DFT results

At the ωB97M-V//r2SCAN+rVV10 level, the reaction Ga* + Cl* + CF3COOH(g) → Ga(CF3COO)* + HCl(g) at a top Ga atom (originally bonded to 3 N and 2 Cl) on GaN(0001) with Cl at three quarters of a monolayer relative to the top Ga layer (1.05 nm² cell) (remark: not checked against measurements; the polar slab has an unscreened field) shows an energy of reaction for ligand uptake of -0.76 eV.
According to RPBE//r2SCAN+rVV10, the reaction Zr* + F* + HCl(g) → ZrCl* + HF(g) at a top Zr atom (originally bonded to 6 F; already out on the surface, 6.4 Å from its lattice site) on m-ZrO₂(1̄11) fluorinated to 18.0 F per nm² (in a rebuilt form of the surface, 1.33 nm² cell) (remark: not checked against measurements; the surface has many rebuilt forms, and lower ones may exist; the surface is metastable, as it has a lower form) has an energy of reaction for ligand uptake of 0.33 eV.
At the ωB97M-V//r2SCAN+rVV10 level, the reaction Al* + THF(g) → Al(THF)* at a top Al atom (originally bonded to 6 F) on 6-coordinate surface site on α-AlF₃(011̄2) (1.92 nm² cell) (remark: not checked against measurements; a state may be metastable) shows an energy of reaction for ligand uptake of -1.85 eV.
According to RPBE//r2SCAN+rVV10, the reaction La(NMe2)2* + Cl* + HNMe2(g) → La(NMe2)3* + HCl(g) at a top La atom (originally bonded to 8 Cl) on LaCl3(10-10) (1.96 nm² cell) (remark: not checked against measurements; a state may be metastable) has an energy of reaction for ligand uptake of 1.93 eV.
According to RPBE//r2SCAN+rVV10, the reaction Ti(NMe2)3* + F* + Ga(NMe2)3(g) → Ti(NMe2)4* + GaF(NMe2)2(g) at a top Ti atom (originally bonded to 4 O and 2 F) on fluorinated anatase TiO2(101), with 10.3 F per nm² (1.16 nm² cell) (remark: not checked against measurements; a state may be metastable) has an energy of reaction for ligand uptake of 2.29 eV.
According to RPBE//r2SCAN+rVV10, the reaction Sc(Me2amd)2* + F* + H(Me2amd)(g) → Sc(Me2amd)3* + HF(g) (Me2amd = N,N'-dimethylacetamidinate) at a top Sc atom (originally bonded to 6 F) on hexacoordinate site on the (100) face of ScF₃ (1.62 nm² cell) (remark: not checked against measurements; a state may be metastable) has an energy of reaction for ligand uptake of 2.19 eV.
According to HSE06-D3(BJ)//r2SCAN+rVV10, the reaction Ga(SCH3)* + F* + CH3SH(g) → Ga(SCH3)2* + HF(g) at a top Ga atom (originally bonded to 5 F) on fivefold site of GaF₃(011̄2) (2.01 nm² cell) (remark: not checked against measurements; a state may be metastable) has an energy of reaction for ligand uptake of -0.18 eV.
According to rev-vdW-DF2//r2SCAN+rVV10, the reaction YCl3* + TMEDA(g) → YCl3(TMEDA)* (TMEDA = tetramethylethylenediamine) at a top Y atom (originally bonded to 5 O) on bare bixbyite Y2O3(111) (1.94 nm² cell) (remark: not checked against measurements; a state may be metastable) has an energy of reaction for ligand uptake of -0.69 eV.
According to ωB97M-V//r2SCAN+rVV10, the reaction Hf(OCH3)3* + F* + CH3OH(g) → Hf(OCH3)4* + HF(g) at a top Hf atom (originally bonded to 6 F) on HfF4(-111) (1.78 nm² cell) (remark: not checked against measurements; a state may be metastable) has an energy of reaction for ligand uptake of 0.41 eV.
According to ωB97M-V//r2SCAN+rVV10, the reaction Hf(CH3COO)2* + Cl* + CH3COOH(g) → Hf(CH3COO)3* + HCl(g) at a top Hf atom (originally bonded to 4 O and 3 Cl) on chlorinated monoclinic HfO2(-111), with 9.2 Cl per nm² (1.31 nm² cell) (remark: not checked against measurements; includes the strain of a crowded layer; may include a rearrangement of the surface) has an energy of reaction for ligand uptake of -0.83 eV.
According to rev-vdW-DF2//r2SCAN+rVV10, the reaction Zr* + F* + Ga(NMe2)3(g) → Zr(NMe2)* + GaF(NMe2)2(g) at a top Zr atom (originally bonded to 6 F) on ZrF₄ in amorphous form (1.39 nm² cell) (remark: not checked against measurements; one site of one small amorphous model) has an energy of reaction for ligand uptake of 0.03 eV.
At the ωB97M-V//r2SCAN+rVV10 level, the reaction In(tfac)2* + F* + Htfac(g) → In(tfac)3* + HF(g) (tfac = trifluoroacetylacetonate) at a top In atom (originally bonded to 3 O and 3 F) on bixbyite-structure In₂O₃(111) fluorinated to 3.4 F per nm² (1.78 nm² cell) (remark: not checked against measurements; a state may be metastable) shows an energy of reaction for ligand uptake of 1.57 eV.
At the ωB97M-V//r2SCAN+rVV10 level, the reaction Mn* + Cl* + HI(g) → MnI* + HCl(g) at a top Mn atom (originally bonded to 5 Cl) on (101̄4) MnCl₂ (1.58 nm² cell) (remark: not checked against measurements) shows an energy of reaction for ligand uptake of -0.10 eV.
According to HSE06-D3(BJ)//r2SCAN+rVV10, the reaction Sn* + CH3CN(g) → Sn(CH3CN)* at a top Sn atom (originally bonded to 6 F) on (001) SnF₄ (1.65 nm² cell) (remark: not checked against measurements) has an energy of reaction for ligand uptake of -0.81 eV.
According to HSE06-D3(BJ)//r2SCAN+rVV10, the reaction Mg(SCH3)* + Cl* + CH3SH(g) → Mg(SCH3)2* + HCl(g) at a top Mg atom (originally bonded to 5 Cl) on (101̄4) MgCl₂ (1.56 nm² cell) (remark: not checked against measurements) has an energy of reaction for ligand uptake of 0.54 eV.
At the rev-vdW-DF2//r2SCAN+rVV10 level, the reaction Hf* + TMEDA(g) → Hf(TMEDA)* (TMEDA = tetramethylethylenediamine) at a top Hf atom (originally bonded to 6 F) on amorphous HfOF2 (1.39 nm² cell) (remark: not checked against measurements; one site of one small amorphous model) shows an energy of reaction for ligand uptake of -1.86 eV.
At the HSE06-D3(BJ)//r2SCAN+rVV10 level, the reaction Pb* + F* + HBr(g) → PbBr* + HF(g) at a top Pb atom (originally bonded to 7 F) on beta-PbF₂ (111) (1.35 nm² cell) (remark: not checked against measurements; may include a rearrangement of the surface) shows an energy of reaction for ligand uptake of -0.52 eV.
At the RPBE//r2SCAN+rVV10 level, the reaction Ni(CO)3* + CO(g) → Ni(CO)4* at the added Ni atom (originally bonded to 3 Ni) on (111) surface of nickel with one adatom (1.30 nm² cell) (remark: not checked against measurements; a ligand lies nearer to the terrace than to the adatom; a state may be metastable) shows an energy of reaction for ligand uptake of -1.01 eV.
According to RPBE//r2SCAN+rVV10, the reaction Ni* + THF(g) → Ni(THF)* at the added Ni atom (originally bonded to 4 Cl) on NiCl₂(101̄4) with one added NiCl₂ unit (1.44 nm² cell) (remark: not checked against measurements; its electronic state is in doubt) has an energy of reaction for ligand uptake of -0.29 eV.
According to ωB97M-V//r2SCAN+rVV10, the reaction Co(PEt3)* + PEt3(g) → Co(PEt3)2* at the added Co atom (originally bonded to 4 Cl) on CoCl2(10-14) with one added CoCl2 unit (1.49 nm² cell) (remark: not checked against measurements; another spin state is close in energy) has an energy of reaction for ligand uptake of -1.34 eV.
According to rev-vdW-DF2//r2SCAN+rVV10, the reaction In* + F* + H2O(g) → In(OH)* + HF(g) at a top In atom (originally bonded to 6 F) on (011̄2) InF₃ (1.17 nm² cell) (remark: not checked against measurements) has an energy of reaction for ligand uptake of 0.06 eV.
At the rev-vdW-DF2//r2SCAN+rVV10 level, the reaction Y(HCOO)2* + F* + HCOOH(g) → Y(HCOO)3* + HF(g) at a top Y atom (originally bonded to 8 F) on (010) YF₃ (1.66 nm² cell) (remark: not checked against measurements; a state may be metastable) shows an energy of reaction for ligand uptake of -0.02 eV.
According to r2SCAN+rVV10, the reaction Al* + N2H4(g) → Al(N2H4)* at a top Al atom (originally bonded to 3 F and 3 O) on fluorine-passivated α-Al₂O₃(0001) with 10.2 fluorine atoms per nm² (in a rebuilt form of the surface, 1.37 nm² cell) (remark: not checked against measurements; the surface has many rebuilt forms, and lower ones may exist) has an energy of reaction for ligand uptake of -2.72 eV.
According to HSE06-D3(BJ)//r2SCAN+rVV10, the reaction Sr(OiPr)* + F* + iPrOH(g) → Sr(OiPr)2* + HF(g) at a top Sr atom (originally bonded to 7 F) on (111) SrF₂ (1.29 nm² cell) (remark: not checked against measurements) has an energy of reaction for ligand uptake of 0.55 eV.